First-principles data

Task: estimate the RPBE//r2SCAN+rVV10 result for the reaction Ga(C2H5)* + 2 F* → Ga vacancy + GaF2(C2H5)(g) at a top Ga atom (originally bonded to 5 F) on fivefold-coordinated site on GaF3(01-12) (2.01 nm² surface cell) (remark: not checked against measurements; a state may be metastable).
Answer: ΔE_des of the etch product 1.05 eV

Q: What does ωB97M-V//r2SCAN+rVV10 give for the reaction HfH3* + F* → Hf vacancy + HfH3F(g) at a top Hf atom (originally bonded to 6 F) on (100) HfF4 surface (1.52 nm² surface cell) (remark: not checked against measurements)?
A: The ΔE_des of the etch product is 3.75 eV.

Task: estimate the RPBE//r2SCAN+rVV10 result for the reaction Ga(DME)* + 3 F* → Ga vacancy + GaF3(DME)(g) (DME = 1,2-dimethoxyethane) at a top Ga atom (originally bonded to 3 F and 2 O) on F-terminated β-Ga2O3(010) (11.6 F/nm²) (1.37 nm² surface cell) (remark: not checked against measurements; the surface is metastable, as it has a lower form).
Answer: ΔE_des of the etch product 1.55 eV

Task: estimate the rev-vdW-DF2//r2SCAN+rVV10 result for the reaction Hf(SCH3)3* + F* → Hf vacancy + HfF(SCH3)3(g) at a top Hf atom (originally bonded to 6 F) on (100) HfF4 surface (1.52 nm² surface cell) (remark: not checked against measurements; a state may be metastable).
Answer: ΔE_des of the etch product 3.14 eV

Q: What does HSE06-D3(BJ)//r2SCAN+rVV10 give for the reaction Hf(CH3COO)4* + 4 H* (on O) → Hf vacancy holding 4 H + Hf(CH3COO)4(g) at a top Hf atom (originally bonded to 5 O) on clean amorphous HfO2 surface (1.19 nm² surface cell) (remark: not checked against measurements; a state may be metastable; crowded by its periodic images; one patch of a glass that a learned potential made)?
A: The ΔE_des of the etch product is 3.67 eV.

Task: estimate the HSE06-D3(BJ)//r2SCAN+rVV10 result for the reaction Y(OCH3)3* → Y vacancy + Y(OCH3)3(g) at a top Y atom (originally bonded to 8 F) on (010) YF3 surface (1.66 nm² surface cell) (remark: not checked against measurements; a state may be metastable).
Answer: ΔE_des of the etch product 5.82 eV

Q: What does rev-vdW-DF2//r2SCAN+rVV10 give for the reaction Zn(NMe2)2* → Zn vacancy + Zn(NMe2)2(g) at a top Zn atom (originally bonded to 4 Cl) on (100) crystal face of the δ form of ZnCl2 (1.82 nm² surface cell) (remark: not checked against measurements)?
A: The ΔE_des of the etch product is 3.21 eV.

Task: estimate the r2SCAN+rVV10 result for the reaction AlI3* → Al vacancy + AlI3(g) at a top Al atom (originally bonded to 5 F) on amorphous AlF3 (a-AlF3) (1.39 nm² surface cell) (remark: not checked against measurements; a state may be metastable; one site of one small amorphous model).
Answer: ΔE_des of the etch product 2.54 eV

Task: estimate the rev-vdW-DF2//r2SCAN+rVV10 result for the reaction Co(acac)2* + 2 H* (on O) → Co vacancy holding 2 H + Co(acac)2(g) at a top Co atom (originally bonded to 5 O) on (100)-oriented CoO with a clean surface (1.42 nm² surface cell) (remark: not checked against measurements; a structure isn't fully relaxed; another spin state is close in energy; its electronic state is in doubt).
Answer: ΔE_des of the etch product 1.85 eV

Q: What does rev-vdW-DF2//r2SCAN+rVV10 give for the reaction Ti(hfac)* + 3 F* → Ti vacancy + TiF3(hfac)(g) at a top Ti atom (originally bonded to 4 O and 2 F) on anatase TiO2(101) fluorinated to 10.3 F per nm² (1.16 nm² surface cell) (remark: not checked against measurements)?
A: The ΔE_des of the etch product is 2.80 eV.

Q: What does ωB97M-V//r2SCAN+rVV10 give for the reaction Zr(THF)2* + 4 F* → Zr vacancy + ZrF4(THF)2(g) at a top Zr atom (originally bonded to 6 F) on β-ZrF4(100) (1.54 nm² cell) (remark: not checked against measurements)?
A: The ΔE_des of the etch product is 4.27 eV.

Task: estimate the r2SCAN+rVV10 result for the reaction Mg(HCOO)2* → Mg vacancy + Mg(HCOO)2(g) at a top Mg atom (originally bonded to 5 F) on (110) MgF2 surface (1.58 nm² surface cell) (remark: not checked against measurements; a state may be metastable).
Answer: ΔE_des of the etch product 5.50 eV

Q: What does rev-vdW-DF2//r2SCAN+rVV10 give for the reaction Al(CO)* + 3 F* → Al vacancy + AlF3(CO)(g) at a top Al atom (originally bonded to 4 F and 2 O) on amorphous AlOF (a-AlOF) (after surface restructuring, in a cell of 1.39 nm²) (remark: not checked against measurements; a state may be metastable; one site of one small amorphous model)?
A: The ΔE_des of the etch product is 4.01 eV.

Task: estimate the r2SCAN+rVV10 result for the reaction La(PMe3)* + 3 Cl* → La vacancy + LaCl3(PMe3)(g) at a top La atom (originally bonded to 8 Cl) on (10-10) LaCl3 surface (1.96 nm² surface cell) (remark: not checked against measurements).
Answer: ΔE_des of the etch product 4.95 eV

Q: What does ωB97M-V//r2SCAN+rVV10 give for the reaction Hf(OCH3)2* + 2 F* → Hf vacancy + HfF2(OCH3)2(g) at a top Hf atom (originally bonded to already come out onto the surface, 6.3 Å from its site, and has 6 F) on surface-fluorinated monoclinic HfO2(-111) (F coverage: 18.3 atoms/nm²) (after surface restructuring, in a cell of 1.31 nm²) (remark: not checked against measurements; includes a rearrangement of the surface; the surface has many rebuilt forms, and lower ones may exist; the surface is metastable, as it has a lower form)?
A: The ΔE_des of the etch product is 3.51 eV.

Q: What does ωB97M-V//r2SCAN+rVV10 give for the reaction La(CH3)2* + F* → La vacancy + LaF(CH3)2(g) at a top La atom (originally bonded to 9 F) on (0001) LaF3 surface (1.33 nm² surface cell) (remark: not checked against measurements)?
A: The ΔE_des of the etch product is 6.21 eV.

Q: What does HSE06-D3(BJ)//r2SCAN+rVV10 give for the reaction InCl3(N2H4)* + 3 H* (on O) → In vacancy holding 3 H + InCl3(N2H4)(g) at a top In atom (originally bonded to 5 O) on clean bixbyite In2O3(111) (1.78 nm² surface cell) (remark: not checked against measurements; a state may be metastable; the last uptake includes an O atom's return to its site)?
A: The ΔE_des of the etch product is 3.16 eV.

Q: What does r2SCAN+rVV10 give for the reaction In(acac)2* + F* → In vacancy + InF(acac)2(g) at a top In atom (originally bonded to 6 F) on (01-12) InF3 surface (1.17 nm² surface cell) (remark: not checked against measurements; a state may be metastable; crowded by its periodic images)?
A: The ΔE_des of the etch product is 4.06 eV.

Q: What does r2SCAN+rVV10 give for the reaction Ni(CH3CN)* + 2 Cl* → Ni vacancy + NiCl2(CH3CN)(g) at a top Ni atom (originally bonded to 5 Cl) on (10-14) NiCl2 surface (1.44 nm² surface cell) (remark: not checked against measurements)?
A: The ΔE_des of the etch product is 3.31 eV.

Q: What does r2SCAN+rVV10 give for the reaction Co(HCOO)2* → Co vacancy + Co(HCOO)2(g) at a top Co atom (originally bonded to 5 Cl) on (10-14) CoCl2 surface (1.49 nm² surface cell) (remark: not checked against measurements)?
A: The ΔE_des of the etch product is 2.75 eV.

Q: What does ωB97M-V//r2SCAN+rVV10 give for the reaction Al(C2H5)3* → Al vacancy + Al(C2H5)3(g) at a top Al atom (originally bonded to 2 O and 2 F) on F-covered amorphous Al2O3 (7.2 F atoms/nm²) (1.11 nm² surface cell) (remark: not checked against measurements; a state may be metastable; one patch of a glass that a learned potential made; the surface is metastable, as it has a lower form)?
A: The ΔE_des of the etch product is 1.57 eV.

Task: estimate the r2SCAN+rVV10 result for the reaction Mn(NH3)* + 2 Cl* → Mn vacancy + MnCl2(NH3)(g) at a top Mn atom (originally bonded to 5 Cl) on (10-14) MnCl2 surface (1.58 nm² surface cell) (remark: not checked against measurements).
Answer: ΔE_des of the etch product 2.81 eV

Task: estimate the RPBE//r2SCAN+rVV10 result for the reaction Sc(CH3)* + 2 F* → Sc vacancy + ScF2(CH3)(g) at a top Sc atom (originally bonded to 5 F) on fivefold-coordinated site on ScF3(100) (1.62 nm² surface cell) (remark: not checked against measurements; a state may be metastable; the vacancy's form may be peculiar to r2SCAN+rVV10).
Answer: ΔE_des of the etch product 3.81 eV

Task: estimate the ωB97M-V//r2SCAN+rVV10 result for the reaction Sn* + 4 F* → Sn vacancy + SnF4(g) at a top Sn atom (originally bonded to 5 O and 1 F) on fluorinated (110)-oriented rutile SnO2 with a surface fluorine concentration of 9.3 atoms nm⁻² (1.29 nm² surface cell) (remark: not checked against measurements; sensitive to the slab's thickness).
Answer: ΔE_des of the etch product 5.98 eV